Compound  Space group  Case  Method  Remark  Result
(0001)-oriented 4H-SiC in which every outermost silicon atom carries one hydrogen atom  -  etch step (*C)3Si• + CCl4(g) → (*C)3SiCl + CCl3(g) (the dangling bond taking Cl from CCl4), 0.98 nm² surface cell  r2SCAN+rVV10  on the hexagonally stacked one of this polytype's two terraces  change in the cell's outward dipole (after the step, with any gaseous product gone, from the surface before the step) -0.08 e Å
gaseous Nb(CF3)Cl3  -  name: trichloro(trifluoromethyl)niobium  ωB97M-V//ωB97X-D3(BJ)  not checked against measurements  adiabatic ionization energy (the cation is rearranged) 8.22 eV
zinc-blende GaAs  F-43m  Sn on Ga's site next to a vacancy of Ga, net spin 2 μB at charge 0 and 1 μB at charge -1  r2SCAN  depends on the cell's size; such values missed their lab check  relaxation energy (charge 0, from the geometry of charge -1) 0.08 eV; Huang Rhys factor (charge 0, from the geometry of charge -1) 6.1; effective phonon energy (charge 0, along the 0/-1 configuration coordinate) 11 meV; relaxation energy (charge -1, from the geometry of charge 0) 0.09 eV; Huang Rhys factor (charge -1, from the geometry of charge 0) 6.5; effective phonon energy (charge -1, along the 0/-1 configuration coordinate) 13 meV
bare monoclinic ZrO2(-111)  -  O atom (in C9H21O3Ti; bonded to C and Ti, and to Zr of the surface; one of 2 alike) of reacted Ti(OiPr)4 (split into C9H21O3Ti (on O and Zr) and C3H7O (on Zr)), coverage 0.56 per nm²  HSE06 ΔSCF on r2SCAN+rVV10 geometries  not checked against measurements; other products may be lower  core-level O 1s binding-energy shift (relative to O bonded to C and Ti in gaseous Ti(OiPr)4) 0.39 eV
elementary step MoF5* → MoF4* + F* on F-covered Mo(110) with 10.7 preadsorbed F atoms per nm²  -  surface cell area 1.12 nm²  RPBE//rev-vdW-DF2  the layer rearranges into a higher form than its reference, and a lower one may exist; an adsorbed state may be short-lived; it may split as it lands; the layer has a lower arrangement that the search missed  activation barrier from the adsorbed reactant 0.24 eV
otherwise clean InP(110)  -  reaction H2(g) + CH3* → H* + CH4(g) (exchange with a surface group; the molecule's H atom bonds to the surface group's C atom, and the rest of the molecule stays on the surface) at a surface In atom, a neighbouring P bears H, 1.47 nm² cell  ωB97M-V//r2SCAN+rVV10  not checked against measurements  adsorption energy before reaction (negative if bound) -0.13 eV; reaction energy (from the separated reactants to the separated products) -0.07 eV; reaction energy (from the separated reactants to the adsorbed products, before desorption) -0.36 eV; desorption energy of the gaseous product 0.29 eV
bixbyite In2O3  -  substitutional silicon on the indium site paired with substitutional nitrogen on the oxygen site, q = +4, point group C1  HSE06 at r2SCAN's lattice  the defect has a further local mode, which wasn't calculated  mean distance from Si to 3 O neighbours (for the defect's Si) 1.630 Å; mean distance from N to 2 O neighbours (for the defect's N) 1.439 Å
aqueous-phase Si–C bond cleavage by H2O in a Si(OH)3-CH3 cluster model of low-k organosilicate glass  -  no added explicit water, 1 mol L⁻¹ etchant, direct reaction path bypassing any adduct  PBE0-D3(BJ)/SMD//B3LYP-D4  this method missed its lab check  Gibbs energy barrier at 25 °C (largest rise from the reactants or any minimum reached first) 202.5 kJ/mol; log10 of the Eyring rate per bond in s⁻¹ (25 °C, in pure water) -22.7
outward diffusion of P at the Al/Sc-terminated Al3Sc(111) surface  -  1.1 P atoms/nm², from its most stable site 2.15 to 4.3 Å deep to that up to 2.15 Å deep  r2SCAN+rVV10 on rescaled rev-vdW-DF2 geometries  not checked against measurements; a host atom moved far off its site; metastable, as a structure with a displaced host atom lies over 1 eV lower; the saddle leads to a state with a displaced host atom; not the effective barrier, as the route passes a lower minimum that would trap the atom  energy of the saddle point relative to the starting site (without zero-point energy) 0.40 eV
wurtzite AlN  P63mc  Li on Al's site next to Y on Al's site, charge -1, spin 1/2, about Cs symmetry, nucleus: Al with 4 N at 1.84 to 1.91 Å, 4.67 Å from the atom with the most spin, mean of 2 alike  DD-PBE0 on HSE06 geometries  the isotropic part lacks core polarization  isotropic ²⁷Al hyperfine coupling a 1.80 MHz; axial ²⁷Al hyperfine coupling b (A∥ = a + 2b) 0.99 MHz
rutile O2Sn  -  substitutional phosphorus on the oxygen site, M_tot = 0 μ_B at q = +7, M_tot = 1 μ_B at q = +6, metastable state at q = +6  r2SCAN  it has rearranged away from the named sites; one charge is never the lowest (negative U); an unsure charge correction; from an extrapolated curve; such values missed their lab check  relaxation energy (charge +6, from the geometry of charge +7) 0.58 eV; Huang Rhys factor (charge +6, from the geometry of charge +7) 21
tetragonal SrTiO3  I4/mcm  Ag on Ti's site, net spin 1 μB at charge 0 and 2 μB at charge -1  r2SCAN  one charge is never the lowest (negative U); depends on the cell's size; may include a distortion of the host itself; such values missed their lab check  relaxation energy (charge 0, from the geometry of charge -1) 0.79 eV; Huang Rhys factor (charge 0, from the geometry of charge -1) 17; effective phonon energy (charge 0, along the 0/-1 configuration coordinate) 35 meV; relaxation energy (charge -1, from the geometry of charge 0) 0.95 eV; Huang Rhys factor (charge -1, from the geometry of charge 0) 20; effective phonon energy (charge -1, along the 0/-1 configuration coordinate) 39 meV